Computed values

bare Cu(111) versus methylated amorphous SiO2 (SiOCH model) with 2.8 Si-CH3 per nm² and 1.4 OH per nm², initial uptake of bis(ethylcyclopentadienyl)ruthenium after the inhibitor benzotriazole (100 Pa; a layer with a one-molecule gap in each cell wherever it stays), precursor gas at 10 Pa
functional: transition-state theory on rev-vdW-DF2//r2SCAN+rVV10 (no better than guessing on published processes)
remark: this method missed its lab check on sticking probabilities; first steps on ideal surfaces, not a film's selectivity; one patch of a glass that a learned potential made; the limits are for a further step that takes 1 s or no time; the slab may have a lower form; this approach missed its lab check on selectivity; uptake on Cu(111) may be too high; uptake on SiOCH may be too high
lower limit of log10 of the uptake rate on Cu(111) over that on SiOCH (150 °C): -10.4
upper limit of log10 of the uptake rate on Cu(111) over that on SiOCH (150 °C): -7.5